Formula, Space group, Case, Functional, Remark, Result
Sc₄As₃S, Cmmm, "vanadium substitutional on Sc (next to 4 As and 2 S), 1 in 16", PBEsol, -, DOS within ~0.4 eV of EF 0.286 states/eV per atom; spin polarisation of the electronic states near the Fermi level 7.71 %; net spin magnetization integrated over the cell 1.935 Bohr magnetons; largest on-site spin moment 1.954 Bohr magnetons
Si₁₅Cl, Cm, middle pair, PBEsol, -, calculated HOMO-LUMO energy gap ΔEHL 0.000 eV
scandium orthotantalate, Cmmm, -, evGW@r2SCAN, -, calculated VBM–CBM gap 4.76 eV
Hf₂ZrNbN₄, I4̄m2, -, HSEsol, -, calculated VBM–CBM gap 0.00 eV
Ru2Ir2CuAl3, R-3m, -, PET-OMAD-S (machine-learned potential), -, G_VRH 103.2 GPa; Young's modulus E in the Hill approximation 267.8 GPa; C11 380.7 GPa; C12 151.2 GPa; C13 130.0 GPa; C33 395.5 GPa
Rb₂MnHgCl₆, R3̄, -, MACE-MPA-0 (machine-learned potential), not the ground state, C11 37.99 GPa; C12 41.90 GPa; C13 24.93 GPa; C33 44.98 GPa; C44 -2.97 GPa
ordered Ba₀.₅Ca₀.₅Au(110) surface, P4/mmm, 10.6 Å film, AM05, -, vacuum work function 1.74 eV
SrHf₂N₃, Immm, "Hfᵢ⁰ center, 30-atom cell", r²SCAN, -, DOS within ~0.4 eV of EF 0.257 states/eV per atom
Y6BS5, C2/m, "(010) surface, 11.6 Å film", r2SCAN+SOC, -, DOS within ~0.2 eV of EF 0.453 states/eV per atom
Mg₂PtAg₃O₆, -, "slab cut parallel to the (010) plane, about 14 Å thick ({11-20} on the underlying hexagonal axes)", r²SCAN, -, vacuum work function 4.99 eV
Ca₆RuO₈, Fm3̄m, "Ir_Ru center, 1 in 4", r²SCAN, -, lattice parameter a 9.426 Å; avg. dopant–NN distance (6 neighbors) 2.151 Å; relative change in volume per atom 0.017 %
Ca₃GeN₃, R3̄, -, GW (G0W0 from r2SCAN), -, calculated largest eigenvalue gap in the neighborhood of the Fermi level 1.314 eV; calculated HOMO-LUMO energy gap ΔEHL 1.314 eV
Zr4SnSe10, -, "neutral Se vacancy (site 1 of 5) in a sheet, 30-atom cell", r²SCAN, doubtful, vacuum work function 5.13 eV
LaNiO3, R-3c, -, HSE06, doubtful: it includes the strain energy of another functional's geometry, E_form -2.41 eV/atom
Na₄TlI₅, Immm, -, r2SCAN+SOC, doubtful, conduction-band effective mass 0.68 mₑ
SrThBr₆, Pmma, "freestanding sheet, 1 layer", HISS, -, VBM depth below vacuum 7.88 eV